Calculated properties

LiSO3F (#12) by r2SCAN+rVV10 -> net magnetic moment 0.00 μB per atom
K2NiP2 (#63) by r2SCAN -> net magnetic moment 0.00 μB per atom
BN (#71) by r2SCAN+D4 -> net magnetic moment 0.00 μB per atom
KGe5As5P2 (#14) by r2SCAN+rVV10 -> net magnetic moment 0.00 μB per atom
YAlGeO5 (#55) by r2SCAN -> net magnetic moment 0.00 μB per atom
Ti4C3 (#12) by r2SCAN -> net magnetic moment 0.00 μB per atom
Ti3NbGa2 (#164) by r2SCAN -> net magnetic moment 0.07 μB per atom
Nd2Ti2O7 (#4) by r2SCAN (remark: 4f moments left out) -> net magnetic moment 0.00 μB per atom